PBEsol gives zinc-blende ZnS (+2.4% biaxial strain in the (001) plane) a hole eff. mass (directional harmonic avg.) of 0.349 m0, a ΔE vs. the undeformed cell of 5.843 meV per atom and a direction-averaged in-plane stress σ_ip (positive for tension) of 2.080 GPa. As measured, unstrained ZnS (zincblende, F-43m) has a hole mass of 0.59 m_e (300 K).
revPBE gives Zn2HfSiO6 (R3) a hole eff. mass (directional harmonic avg.) of 3.008 m0.
r2SCAN gives ordered Sn₀.₇₅Ge₀.₂₅Se₂ (No. 10) a hole eff. mass (directional harmonic avg.) of 0.599 m0.
r2SCAN predicts that rock-salt BaO (Fm-3m) (at 1 GPa) has a hole eff. mass (directional harmonic avg.) of 1.018 m0.